Calculated properties

PBEsol on HSE06 geometries run on GaN, Si_Ga–V_Ga, charge 0, spin 1, about C1 symmetry, nucleus: Ga with 4 N at 1.93 to 1.95 Å, 3.89 Å from the atom with the most spin (remark: the ground state is unsure; the isotropic part lacks core polarization) finished: isotropic ⁶⁹Ga hyperfine coupling a = -39.5 MHz, axial ⁶⁹Ga hyperfine coupling b (A∥ = a + 2b) = 1.72 MHz